Crystal; System; Functional; Remark; Electronic energy change of the reaction, ΔE [eV]; ΔrG at 200 °C, pi = 1 bar for every gas [eV]; ΔrG at 300 °C, pi = 1 bar for every gas [eV]; ΔrG at 400 °C, pi = 1 bar for every gas [eV]
the reaction MoOCl4(g) + 3 HCOOH(g) → Mo(s) + 3 CO2(g) + 4 HCl(g) + H2O(g); -; optB88-vdW//rev-vdW-DF2; this method missed its lab check, putting depositions too far uphill; 1.05; -1.73; -2.23; -2.73
reaction Ru(Me-amd)2(CO)2(g) → Ru(s) + 2 CH3NC(CH3)NCH2(g) + 2 CO(g) + H2(g); Me-amd: N,N'-dimethylacetamidinate; r2SCAN+rVV10//rev-vdW-DF2; this method missed its lab check, putting depositions too far uphill; 5.06; 1.82; 1.24; 0.67
reaction RhCp(CO)2(g) + 1/2 chd(g) → Rh(s) + 1/2 C6H6(g) + CpH(g) + 2 CO(g); chd: 1,3-cyclohexadiene; r2SCAN+rVV10//rev-vdW-DF2; this method missed its lab check, putting depositions too far uphill; 1.40; -0.07; -0.34; -0.61
reaction Ir(EtCp)(cod)(g) + 15/2 N2H4(g) → Ir(s) + 15 HCN(g) + 18 H2(g); cod: 1,5-cyclooctadiene; RPBE//rev-vdW-DF2; this method missed its lab check, putting depositions too far uphill; 15.23; -6.39; -9.86; -13.39
reaction NiCp(NO)(g) + 4 SiHCl3(g) + 4 H2(g) → NiSi(s) + CpH(g) + 3 SiCl2(g) + 6 HCl(g) + NH3(g) + H2O(g); -; RPBE//rev-vdW-DF2; this method missed its lab check, putting depositions too far uphill; 4.28; 2.03; 1.50; 0.98
the reaction MoCl4(g) + 3 SiH3N(CH3)2(g) → MoSi2(s) + SiCl4(g) + 3 CH3NCH2(g) + 6 H2(g); -; r2SCAN+rVV10//rev-vdW-DF2; this method missed its lab check, putting depositions too far uphill; 0.58; -3.26; -3.91; -4.58